{"formula": "Al2 Co5 Nb4 Ni1", "sg": "No. 38", "xc": "optB88-vdW", "remark": "doubtful: it includes the strain energy of another functional's geometry", "energy of mixing from Nb2Co3Al and Nb2Ni3Al in the P63/mmc structure [meV/atom]": -2.149}